crystal & space group & system & functional & computed Eg (direct) [eV] \\
\hline
KLaCl4 & P4/mmm & on the lattice of KLaBr4 & r2SCAN meta-GGA & 3.430 \\
KNbSe2 & P63/mmc & - & WC & 1.132 \\
Ga4AlPN6 & R3 & - & DD-RSH-CAM & 2.789 \\
Pb2ZnO2Cl2 & C2/m & - & HSE06 hybrid DFT & 3.651 \\
Hf2ZrGeO8 & Cmmm & - & DFT (PBEsol) & 2.421 \\
CuGa2PS2 & I-4m2 & +3% uniaxial strain along [001] & DFT-LDA & 0.400 \\
SrAg2GeS4 & Pmn21 & - & HSE06 hybrid DFT & 2.708 \\
RbNa2Au3BiSb & R3m & - & SCAN & 0.436 \\